1. Cs2PbGeSb2 (Cm): PET-MAD-S 1.6+D3(BJ) (machine-learned potential) shear modulus (Hill average) 13.49 GPa, Young's modulus (Hill average) 33.70 GPa, highest zone-centre vibration of the computed cell 181.3 cm⁻¹, energy of mixing from CsGeSb and CsPbSb in the P63mc structure 15.66 meV/atom, Poisson's ratio (Hill average) 0.249, longitudinal speed of sound in a polycrystal 2.692 km/s
2. ZrTi4NbN6 (P3m1), neutral Zr-on-Nb antisite, 48-atom cell: r2SCAN meta-GGA mean outward shift of the defect site's first shell of neighbours 0.020 Å
3. Cd3Mg2S5 (R-3m), (11-20) surface plane, 5.6-Å-thick slab: HISS theoretical band gap 0.75 eV
4. Mo4Nb (I4/m), (100) surface plane, 3.5-Å-thick slab: r2SCAN+rVV10 density of states within about 0.2 eV of the Fermi level 1.005 states/eV per atom